- SiC [#187]: LAK (remark: doubtful: it includes the strain energy of another functional's geometry) ΔE (vs. R3m phase) 1569 meV per atom